{"compound": "tetragonal YOF", "space_group": "P4/nmm", "system": "in the PuOF lattice", "method": "GGA-PBEsol", "mean distance to the nearest neighbour [Å]": 2.371, "mean distance from the Y site to its 8 nearest neighbours [Å]": 2.419}
{"compound": "Co3RhTi4", "space_group": "P4/mmm", "method": "MACE-MPA-0 (machine-learned potential)", "remark": "without LO-TO splitting", "top optical phonon [cm-1]": 308}